Simulation summary

Task: estimate the r2SCAN with spin-orbit coupling, by independent particles and with the shift to HSE06's gap, where absorption reaches 1 per μm result for Ge2ICl3 (Cm, #8) (gap: HSE06, wavelength: 589, thickness: 500).
Answer: photon energy at which absorption reaches 1 per μm with spin-orbit coupling 1.66 eV